compound	space group	case	theory	result
BiSbO3	Pna2_1	-3% uniaxial strain along [100]	SevenNet-0 (machine-learned potential)	E(ε) − E(0) 2.503 meV atom⁻¹; applied uniaxial stress (σ > 0 for tension) -1.513 GPa
FrBe2BO3F2	R32	-1% biaxial strain in the (0001) plane	PBEsol	E(ε) − E(0) 1.923 meV atom⁻¹; average in-plane stress (tensile positive) -2.229 GPa
2H-WTe2	P6_3/mmc	-1% uniaxial strain along [0001]	r2SCAN+rVV10	E(ε) − E(0) 0.409 meV atom⁻¹; applied uniaxial stress (σ > 0 for tension) -0.467 GPa
BeCdGeS3O	P1	+2% biaxial strain in the (010) plane, other dimensions held	r2SCAN	E(ε) − E(0) 6.923 meV atom⁻¹; average in-plane stress (tensile positive) 2.829 GPa
WCo3Al2	P4/mmm	-0.75% biaxial strain in the (001) plane	PET-OMat-S (machine-learned potential)	E(ε) − E(0) 1.442 meV atom⁻¹; average in-plane stress (tensile positive) -2.600 GPa
Li2Nb2Se3S	P3m1	-3% uniaxial strain along [11-20]	PET-OMAD-S+D3(BJ) (machine-learned potential)	E(ε) − E(0) 6.702 meV atom⁻¹; applied uniaxial stress (σ > 0 for tension) -4.512 GPa
Cu2CdSnSe3Te	Cm	-1% biaxial strain in the (010) plane	PBEsol	E(ε) − E(0) 1.532 meV atom⁻¹; average in-plane stress (tensile positive) -0.949 GPa
Ag3TaSSe3	R3m	-2.25% biaxial strain in the (0001) plane	PET-OMat-S (machine-learned potential)	E(ε) − E(0) 2.946 meV atom⁻¹; average in-plane stress (tensile positive) -0.693 GPa
Si3GeSn2	I-4m2	+1% biaxial strain in the (001) plane	PET-OMAD-S (machine-learned potential)	E(ε) − E(0) 1.409 meV atom⁻¹; average in-plane stress (tensile positive) 0.890 GPa
ordered GaP0.75As0.25	P3m1	-0.5% biaxial strain in the (11-20) plane	PBEsol+D3(BJ)	E(ε) − E(0) 0.585 meV atom⁻¹; average in-plane stress (tensile positive) -0.908 GPa
ordered Mg0.5Zn0.5Se	P3m1	-2% uniaxial strain along [0001]	r2SCAN	E(ε) − E(0) 2.506 meV atom⁻¹; applied uniaxial stress (σ > 0 for tension) -1.562 GPa
A15 V3Au	Pm-3n	+0.8% biaxial strain in the (110) plane	PET-MAD-S 1.6 (machine-learned potential)	E(ε) − E(0) 1.290 meV atom⁻¹; average in-plane stress (tensile positive) 1.810 GPa
CdS	R3m	+0.75% biaxial strain in the (0001) plane	Stillinger-Weber (force field)	E(ε) − E(0) 1.159 meV atom⁻¹; average in-plane stress (tensile positive) 1.000 GPa
HfSeH2	R-3m	-2% biaxial strain in the (0001) plane	rev-vdW-DF2	E(ε) − E(0) 8.495 meV atom⁻¹; average in-plane stress (tensile positive) -5.470 GPa
Fr2NaGaCl5F	I4mm	+5.4% shear strain between [110] and [001]	PET-MAD-S 1.6 (machine-learned potential)	E(ε) − E(0) 3.833 meV atom⁻¹; shear stress component 0.904 GPa
HfMoSi2C4	P3m1	-2% biaxial strain in the (0001) plane	SevenNet-l3i5 (machine-learned potential)	E(ε) − E(0) 12.10 meV atom⁻¹; average in-plane stress (tensile positive) -7.578 GPa